Simulation summary

indium gallium zinc oxide, struck O lattice atom, layered, Ga/Zn-ordered structure, axes b < a < c, bonded to 2 Ga and 2 Zn, 182-atom cell at 0 K, kicked about 3° off [010], 33° from pointing at a bonded neighbour, on a line that passes 0.2 Å from the O atom 3.3 Å ahead, one trajectory after a recoil of 17.2 eV; r2SCAN molecular dynamics (remark: may be off, as a trajectory didn't conserve energy well); kinetic energy of the primary knock-on atom at 314.51 fs: 0.00 eV; kinetic energy of the primary knock-on atom at 468.26 fs: 0.00 eV
tungsten disulphide, struck S lattice atom, 2H phase, CN = 3 (W), 150-atom supercell, T = 0 K, r2SCAN+rVV10 lattice parameters, v₀ ∥ [0.8 -1 0.2 -0.14], 60° from a bond axis, miss distance 1.4 Å to the S atom 2.8 Å ahead, single MD trajectory, 14.3 eV PKA; r2SCAN molecular dynamics; kinetic energy of the primary knock-on atom at 442.38 fs: 0.25 eV; kinetic energy of the primary knock-on atom at 664.1 fs: 0.01 eV